{"compound": "otherwise unpassivated Si(001)-(2×1) with Ge in the topmost layer", "system": "reaction SiHCl2* → SiCl2* + H* (decomposition of an adsorbed fragment; the group's H moves to a surface Ge atom that is two bonds from its site) at the two atoms of one dimer (Ge-SiHCl2 and Ge-H), 2.36 nm² supercell", "method": "r2SCAN+rVV10", "remark": "a bare dimer is flat rather than buckled in some state; the reference surface relaxed to a lower form", "d(H-Ge) of the new bond, product [Å]": 1.54}
{"compound": "bilayer of GaSe-type Ga2SeTe (Se-Ga-Ga-Te from the bottom) on ZrSe2 in AbC AbbA stacking", "system": "stacking written from the bottom layer up, anion sites capitalized, lattice mismatch fully accommodated by strain", "method": "rev-vdW-DF2 with spin-orbit coupling", "remark": "not checked against measurements; rough, as the gap is nearly or fully closed", "VBM at Γ relative to the vacuum level above [eV]": -4.664, "VBM weight on layer 1 from the bottom [%]": 0.00, "VBM weight on layer 2 from the bottom [%]": 100, "conduction band minimum at M relative to the top vacuum level [eV]": -4.726, "CBM weight on layer 1 from the bottom [%]": 97, "CBM weight on layer 2 from the bottom [%]": 3}